Calculated properties

[LAK on r²SCAN geometries] bulk GaP (F-43m) in which 3.12% of the phosphorus sites are occupied by tellurium (impurity density 7.7×10²⁰ cm⁻³), periodic dopants in the neutral charge state, lattice vectors of the r2SCAN-relaxed undoped host, spin-orbit effects omitted (remark: not checked against measurements; the sampled k-points may miss some valleys): E_F − E_CBM = 0.213 eV